Simulation summary

Task: estimate the r²SCAN result for B at a Σ = 13 (431)[-111] symmetric tilt GB in body-centred cubic Mo (one solute atom per 1.01 nm²) (remark: this method missed its lab check).
Answer: segregation energy from an interstitial site in bulk Mo (negative if bound) (most stable site) -2.60 eV